DFT results

According to PBE0-D3(BJ), the gas-phase reaction MgCp2(NCMe) → MgCp2 + MeCN (NCMe: acetonitrile) has a Mg-N bond distance to the departing ligand in the reactant complex of 2.195 angstrom, an overall Wiberg-Mayer bond order between the leaving ligand and the rest of the complex of 0.16, a relaxed force constant of the bond that breaks of 44 N/m, a Bader charge of the leaving ligand in the reactant of -0.03 e and a ΔE<sub>elec</sub> for dissociation into unrelaxed fragments of 62 kJ/mol. According to PBE0-D3(BJ), the gas-phase reaction MgCp2(py) → MgCp2 + pyridine (py: pyridine) has a Mg-N bond distance to the departing ligand in the reactant complex of 2.209 angstrom, an overall Wiberg-Mayer bond order between the leaving ligand and the rest of the complex of 0.16, a relaxed force constant of the bond that breaks of 56 N/m, a Bader charge of the leaving ligand in the reactant of -0.01 e and a ΔE<sub>elec</sub> for dissociation into unrelaxed fragments of 89 kJ/mol.